Computed values

a-MgSiO3, one H2O molecule, diffusion bottleneck in a single cell, its center 1.51 Å from the closest atom of the guest-free glass, closest contact d(H–O) = 1.69 Å
functional: transition-state theory on r²SCAN+rVV10
remark: not checked against measurements; a learned potential made the glass; for the intact gas, which may also react with the glass; the gas reacts beyond the saddle; one of the path's saddles is unconfirmed, so the barrier may be too low; a lower path may be missing; the top is approximate, as no saddle converged; uncertain by an order of magnitude or more; a real film may be far more permeable
log₁₀[P/(mol m⁻¹ s⁻¹ Pa⁻¹)] (that cell, dilute gas, 200 °C): -33.2
log₁₀[P/(mol m⁻¹ s⁻¹ Pa⁻¹)] (that cell, dilute gas, 400 °C): -28.1
log₁₀[P/(mol m⁻¹ s⁻¹ Pa⁻¹)] (that cell, dilute gas, 900 °C): -22.8

amorphous ZrSiO4, one H2O molecule
functional: transition-state theory on r²SCAN on r²SCAN+rVV10 geometries
remark: not checked against measurements; a learned potential made the glass; for the intact gas, which may also react with the glass; uncertain by an order of magnitude or more; a real film may be far more permeable; in some cells one of the path's saddles is unconfirmed, so the barrier may be too low, or a lower path may be missing
log10 P (P in mol m⁻¹ s⁻¹ Pa⁻¹, dilute gas, 200 °C, median of 5 cells): -24.7
log10 P (P in mol m⁻¹ s⁻¹ Pa⁻¹, dilute gas, 400 °C, median of 5 cells): -22.1
log10 P (P in mol m⁻¹ s⁻¹ Pa⁻¹, dilute gas, 900 °C, median of 5 cells): -19.3

amorphous TiSi2O6, one Ne atom, at one cell's bottleneck, in a ring of 2 Ti, 4 Si and 6 O atoms, centred 1.91 Å from the nearest atom of the undisturbed glass, closest contact Ne to O 2.45 Å
functional: transition-state theory on r²SCAN+rVV10
remark: not checked against measurements; a learned potential made the glass; uncertain by an order of magnitude or more; a real film may be far more permeable
log₁₀[P/(mol m⁻¹ s⁻¹ Pa⁻¹)] (that cell, dilute gas, 25 °C): -19.8
log₁₀[P/(mol m⁻¹ s⁻¹ Pa⁻¹)] (that cell, dilute gas, 200 °C): -17.6
log₁₀[P/(mol m⁻¹ s⁻¹ Pa⁻¹)] (that cell, dilute gas, 400 °C): -16.4
log₁₀[P/(mol m⁻¹ s⁻¹ Pa⁻¹)] (that cell, dilute gas, 900 °C): -15.2

a-SnO2, one H2 molecule
functional: transition-state theory on rev-vdW-DF2 on r²SCAN+rVV10 geometries
remark: not checked against measurements; a learned potential made the glass; for the intact gas, which may also react with the glass; uncertain by an order of magnitude or more; a real film may be far more permeable; in some cells a lower path may be missing
log10 P (P in mol m⁻¹ s⁻¹ Pa⁻¹, dilute gas, 25 °C, median of 5 cells): -50.4
log10 P (P in mol m⁻¹ s⁻¹ Pa⁻¹, dilute gas, 200 °C, median of 5 cells): -36.8
log10 P (P in mol m⁻¹ s⁻¹ Pa⁻¹, dilute gas, 400 °C, median of 5 cells): -29.9